Q: What does r2SCAN give for Zr solute at the Σ9(221)[11̄0] STGB in bcc Mo (preferred segregation site, areal solute density 1/0.89 nm⁻²)?
A: The shortest Zr–Mo interatomic distance involving the solute is 2.80 Å, the q_Bader of the Zr solute is 1.38 e and the Voronoi atomic volume of segregated Zr is 19.9 Å^3.